Computed values

Task: estimate the r2SCAN-L result for Sn$_{2}$GeSi [Pmm2, no. 25].
Answer: DOS near E$_{F}$ (about ±0.2 eV) 0.044 states/eV per atom

Task: estimate the PET-OMat-S (machine-learned potential) result for CsGaBr3 [C2/m] (remark: without LO-TO splitting).
Answer: top zone-centre optical mode 295 cm-1

Task: estimate the DFT (LDA) result for TaTi$_{3}$N [Pm$\bar{3}$m, no. 221].
Answer: DOS near E$_{F}$ (about ±0.2 eV) 0.553 states/eV per atom

Task: estimate the r2SCAN-L result for Cd3Al3SbAs2Se3 [Cm].
Answer: formation energy -0.60 eV atom⁻¹

Q: What does DFT-PBEsol give for Al$_{2}$Ni$_{3}$ZnHf$_{2}$ [P$\bar{4}$m2, no. 115]?
A: The formation energy is -0.54 eV atom⁻¹.

Q: What does DFT-r2SCAN give for AlIn$_{3}$As$_{2}$P$_{2}$ [P3m1, no. 156]?
A: The cell volume per atom is 25.7 A^3/atom.

Task: estimate the DFT-r2SCAN result for Mn$_{2}$Mg$_{2}$SeTe$_{3}$ [P$\bar{4}$m2, no. 115] (using the Mg$_{2}$Zn$_{2}$SeTe$_{3}$ cell parameters).
Answer: wavenumber of the lowest-lying optical phonon at the Brillouin zone centre (negative if imaginary) 37.20 cm-1

Task: estimate the DFT-r2SCAN result for GaCd$_{2}$NaO$_{4}$ [I$\bar{4}$2m, no. 121] (remark: without LO-TO splitting).
Answer: top zone-centre optical mode 637 cm-1

Task: estimate the PBEsol+DMFT result for SrRu2As2 [I4/mmm].
Answer: long-time d-shell moment in the paramagnet (maximum over sites) 0.060 Bohr magnetons, largest instantaneous d-shell moment m$_{inst}$ 1.449 Bohr magnetons and mass enhancement factor 1.105

Task: estimate the MACE-MPA-0 (machine-learned potential) result for Ag$_{3}$TiS$_{4}$ [P$\bar{4}$3m, no. 215].
Answer: wavenumber of the lowest-lying optical phonon at the Brillouin zone centre (negative if imaginary) 40.65 cm-1

Task: estimate the TM result for Nb4C3N [Cmmm].
Answer: formation energy -0.81 eV atom⁻¹

Q: What does DFT-r2SCAN give for Mo2CuNi [Pmm2]?
A: The formation energy is 0.14 eV atom⁻¹.